DFT results

Compound, Symmetry, Case, Functional, Remark, Highest zone-center phonon frequency [cm-1]
ZrCo4Al8, #139, -, SevenNet-0 (machine-learned potential), without LO-TO splitting, 373
α-lithium aluminate, -, -1.5% uniaxial strain parallel to [0001], DFT-PBE, without LO-TO splitting, 705
BO2N, -, "two-dimensional structure, uniaxially strained in-plane by +1%, normal to a shortest lattice vector, remaining dimensions unchanged", SevenNet-0 (machine-learned potential), without LO-TO splitting, 1039
ZrMoSe5, #107, -, PET-MAD-S 1.6 (machine-learned potential), without LO-TO splitting, 292
SnCdS2, #123, -, DFT-PBEsol, without LO-TO splitting, 198
Sr3O2Se, #164, at the lattice parameters of Sr3O2S, DFT-PBEsol, without LO-TO splitting, 400
Sn5Ge7, #143, -, PET-OMat-S (machine-learned potential), without LO-TO splitting, 243
YScBN3, #156, -, DFT-PBE, without LO-TO splitting, 691